Computed values

Formula	System	Functional	Heat of solution of Sr on Zr's site [eV]	Heat of solution of Sr on Zr's site at saturation [eV]	Change of volume by one atom of Sr on Zr's site [Å³]	Binding energy of Sr on Zr's site with a vacancy [eV]
hcp Zr	isolated Sr solute atom	r²SCAN	1.95	1.95	11.2	0.54